First-principles data

r2SCAN gives the (110) surface of TiTaMoCo in F-43m (6.5 Å film) a surface energy of 2.75 J/m2.

PBEsol predicts that the (001) surface of Au4Cu4Ge in I4/mmm (5.7 Å film) has a surface energy of 1.20 J/m2.

HSE06 gives a (100)-oriented surface of RuAl2 in Fddd, #70 (10.6 Å film) (remark: doubtful: it includes the strain energy of another functional's geometry) a surface energy of 2.69 J/m2.

PBEsol predicts that a (100)-oriented surface of In3Se2 in Fdd2, #43 (12.1 Å film) has a surface energy of 0.31 J/m2.

AM05 gives a (010)-oriented surface of Hf3Se in Cmcm, #63 (10.2 Å film) (remark: doubtful: it includes the strain energy of another functional's geometry) a surface energy of 2.25 J/m2.

HSE06 predicts that a (110)-oriented surface of YScAuAg in F-43m, #216 (7.4 Å film) (remark: doubtful: it includes the strain energy of another functional's geometry) has a surface energy of 1.13 J/m2.

PBEsol gives a (100)-oriented surface of dilithium oxide in P42/mnm, #136 (10.7 Å film) a surface energy of 0.90 J/m2.

PBEsol predicts that a (110)-oriented surface of pyrite-type GeN2 in Pa-3, #205 (9.9 Å film) has a surface energy of 2.47 J/m2.

r2SCAN gives a (101)-oriented surface of PdAgSn4 in P4/mmm, #123 (7.6 Å film) a surface energy of 0.46 J/m2.

WC predicts that the (100) surface of Ba3In2Ge2 in Immm (6.7 Å film) (remark: doubtful: it includes the strain energy of another functional's geometry) has a surface energy of 0.77 J/m2.

optB86b-vdW gives a (110)-oriented surface of V3PdCu in I4mm, #107 (8.5 Å film) (remark: doubtful: it includes the strain energy of another functional's geometry) a surface energy of 2.38 J/m2.

r2SCAN predicts that the (110) surface of Mg2RhAu in Fm-3m (8.9 Å film) has a surface energy of 1.23 J/m2.